r2SCAN+rVV10 predicts that monoclinic (P21/c) ZrO2 with Te on 3.12% of the cation sites (stress-free, one quasi-random Zr31TeO64 cell) has a mean atomic charge of Te from Bader analysis of 2.49 e, a mean atomic charge of Zr from Bader analysis of 2.68 e and a mean atomic charge of O from Bader analysis of -1.34 e.